amorphous InGaZnO4 generated with a cooling rate of 3 K/ps, O atom (bonded to 1 In, 1 Ga and 2 Zn; 3.96 Å from the defect) at interstitial H (charge +1; as a hydroxyl; nearest metals Ga at 2.3 Å, Ga at 2.6 Å, In at 2.8 Å, In at 3.1 Å and In at 3.1 Å) by r2SCAN (remark: not checked against measurements; a learned potential made the glass; without the cell's charged background, about 0.2 eV higher per unit of positive charge; with the core hole its sign may differ) -> O 1s BE shift (initial state only) vs. mean O BE of the defect-free film 0.63 eV, change in the atom's initial-state O 1s binding energy on introducing the defect 0.01 eV